* amorphous In-Zn oxide (In:Zn = 1:2), Zn atom (bonded to 4 O; 3.91 Å from the defect) at interstitial H (charge -1; as H on metal; nearest metals Zn at 1.9 Å, In at 1.9 Å, Zn at 1.9 Å, Zn at 3.2 Å and Zn at 3.2 Å): HSE06 on r²SCAN geometries (remark: such values missed their lab check; a learned potential made the glass; usually not the lowest form at this charge; includes a lasting rearrangement of the glass) quadrupole coupling C_Q of ⁶⁷Zn 24.0 MHz
* Ge(111), with one H on each top Ge atom, etch step (*Ge)SiH2(OH) + HF(g) → *GeH + SiH2F(OH)(g) (HF breaking the last Si-Ge back bond), 1.25 nm² cell: RPBE//r²SCAN+rVV10 (remark: not checked against measurements) adsorption energy before reaction (negative if bound) -0.19 eV, reaction energy (from the separated reactants to the separated products) -1.25 eV, reaction energy (from the separated reactants to the adsorbed products, before desorption) -1.02 eV, desorption energy of the gaseous product -0.23 eV
* bare RuO2(110), ordered monolayer of the phosphonic acid C8H19O3P (R-PO(OH)2 → RPO3H* + H*, R = octyl, H* on a surface anion): r²SCAN+rVV10 on rev-vdW-DF2 geometries (remark: this kind of calculation missed its lab check; r2SCAN+rVV10's magnetism here may be an artefact; at one density or more, not every molecule is bonded to the surface; at one density or more, protons moved, so the layer isn't quite the equation's product; at one density or more, without spin, though the layer may be magnetic) packing density with the lowest energy per molecule (out of 2.55, 3.4 and 5.1) 2.55 molecules/nm²
* gas-phase oxidative addition of HI to Pt(PF3)3 to form PtHI(PF3)3: ωB97X-D3(BJ) (remark: the path may end in a higher isomer of the product) reaction entropy at 298 K and 1 bar -164.4 J/(mol K), zero-point contribution to the reaction enthalpy 11.5 kJ/mol
* Co_5 on a bare (110)-oriented rutile TiO2 substrate, most stable isomer not lying flat on the surface: r²SCAN+rVV10 (remark: depends on the slab's thickness) shortest Co-Co distance within the cluster 2.25 Å, shortest distance to a surface O atom 1.97 Å, net Bader charge on the cluster 1.70 e, net Hirshfeld spin moment on the cluster 10.3 μB, adhesion energy against the free cluster frozen in this shape (positive if bound) 6.84 eV
* InP, Ni_In center, defect conc. 1E20/cm3, q = -1, 2 unpaired e⁻, excl. free-carrier scattering: r²SCAN + T-matrix and Boltzmann transport (remark: this method missed its lab check on dopants that give free carriers; the defect's scattering is probably a little low; leaves out scattering by the defect's spin or reorientation) mean phonon-defect scattering rate from the force-constant change alone (0.5 THz) 0.49 ns⁻¹, mean phonon-defect scattering rate from the force-constant change alone (1 THz) 32 ns⁻¹, mean phonon-defect scattering rate from the force-constant change alone (1.5 THz) 83 ns⁻¹, mean phonon-defect scattering rate from the force-constant change alone (2 THz) 45 ns⁻¹, mean phonon-defect scattering rate from the force-constant change alone (3 THz) 23 ns⁻¹
* pristine TiN (100) facet, surface Ti atom (bonded to 5 N, and to Cl of the adsorbate; level with the adsorbate-free surface's top heavy atom; one of 3 alike) beside reacted GaCl3 (split into ClGa (on Ti) and 2 × Cl (on Ti)), surface coverage 0.86 nm⁻²: RPBE ΔSCF on r²SCAN+rVV10 geometries (remark: its lab check passed, but had no case like this; its calibration, in a metal, may not carry over; other products may be lower) core-level Ti 2p3/2 binding energy (from the Fermi level, calibrated to one measured line) 455.09 eV
* cleavage of the Si–Si bond in the Si cluster model SiH(SiH3)2-SiH3 by aqueous OH⁻, associative attack at 1 molar etchant, with 2 more water molecules included explicitly: ωB97M-V/SMD//B3LYP-D4 (remark: this method missed its lab check) Gibbs energy of the product complex relative to the separated reactants (25 °C) -63.7 kJ/mol
* clean monoclinic HfO2(001) slab, surface O atom (bonded to 2 Hf, and to O of the adsorbate; 0.3 Å below the adsorbate-free surface's top heavy atom) beside adsorbed atomic O, surface coverage 0.95 nm⁻²: PBEsol ΔSCF on r²SCAN+rVV10 geometries (remark: its lab check passed, but had no case like this; the surface is metastable, as it has a lower form; less sure, as electrons probably drifted into a level that the hole pulls down) core-level O 1s binding energy (from the vacuum level of the adsorbate-free surface, calibrated to one measured line) 537.91 eV, core-level O 1s binding-energy shift (relative to the substrate's own line) 1.73 eV
* I41/amd TiO2 (anatase) as a freestanding (101) slab 6 cation layers thick, 2×1, no adsorbates, 2 Lu_Ti + 1 V_O / 39 Å², dopants mid-film: one-shot HSE06 on r²SCAN+rVV10 orbitals and geometries (remark: not checked against measurements) solution energy (taking up bixbyite Lu2O3 and giving off rutile TiO2) 0.990 eV per Lu
* gas-phase protolysis Mo((CH3)3CN)2(N(CH3)2)2 + H2O2 → Mo((CH3)3CN)2(N(CH3)2)(OOH) + HN(CH3)2: r²SCAN-D4//ωB97X-D3(BJ) (remark: the same calculation in ωB97M-V missed its lab check on activation energies) activation enthalpy at 298 K (from separated reactants, singlet path) -22.8 kJ/mol
* Si(110), with one H on each top Si atom, etch step (*Si)(*SiH)Si(OH)2 + HF(g) → (*SiH)SiF(OH)2 + *SiH (HF breaking the Si-Si back bond; once the site has reacted with 1 H2O), 1.25 nm² cell: RPBE//r²SCAN+rVV10 (remark: r2SCAN+rVV10 missed its lab check on barriers) activation barrier (from the adsorbed state) 1.51 eV, transition-state energy (relative to the separated reactants) 1.23 eV, reverse barrier 3.23 eV
* (-111) surface of hydroxylated monoclinic ZrO2, 4.5 bridging OH groups per nm², following adsorption of 3.0 HCl per nm², surface area of 1.33 nm² per cell: r²SCAN+rVV10 (remark: a rebuilt layer, which a real surface needn't reach; from a provisional projection) mean ICOHP of the intact back bonds to Zr before the modification (surface O bonded to 1 H of the added atoms) -3.90 eV, mean ICOHP of the intact back bonds to Zr after the modification (surface O bonded to 1 H of the added atoms) -2.86 eV
* Y_Cu substitutional defect in amorphous Cu50Zr50, mean value over the sites sampled: r2SCAN (remark: not checked against measurements; a learned potential made the glass) substitution energy (against bulk Y and bulk Cu) 1.56 eV
* amorphous multicomponent oxide with In, Ga and Zn cations in a mole ratio of 10:1:1, hydroxyl's O at interstitial H (charge +1): LAK ΔSCF on r²SCAN geometries (remark: a learned potential made the glass; without the cell's charged background, about 0.2 eV higher per unit of positive charge; some sites aren't minima in HSE06; some sites include a lasting rearrangement of the glass) core-level O 1s binding-energy shift (relative to its element's mean in the defect-free film, mean over 28 sites) 1.69 eV, core-level O 1s binding-energy shift (relative to its element's mean in the defect-free film, lowest of 28 sites) 0.88 eV, core-level O 1s binding-energy shift (relative to its element's mean in the defect-free film, highest of 28 sites) 2.48 eV, core-level O 1s binding-energy shift (relative to its element's mean in the defect-free film, mean over the 6 sites where it's bonded to 2 In) 1.61 eV, core-level O 1s binding-energy shift (relative to its element's mean in the defect-free film, mean over the 7 sites where it's bonded to 2 In and 1 Zn) 1.74 eV, core-level O 1s binding-energy shift (relative to its element's mean in the defect-free film, mean over the 13 sites where it's bonded to 3 In) 1.75 eV
* reaction MoCp(CO)2(NO)* → Mo(cyclo[CCHCHCHCH])(CO)2(NO)* + H* on Mo(110) precovered with 6.8 O per nm², in-plane cell area 1.75 nm²: harmonic transition-state theory on optB88-vdW//rev-vdW-DF2 (remark: the same calculation in rev-vdW-DF2 missed its lab check on clean surfaces' barriers; the barrier may be too high, as the path starts above the reactants' lowest state; may be too fast, as any rise to the separated fragments isn't counted) log10 of the reaction probability per collision from the gas (300 °C, if the layer doesn't block it) 0.0